Crystal, Space group, Functional, Bulk modulus B [GPa]
YScS3, Pnma, DFT (r2SCAN), 81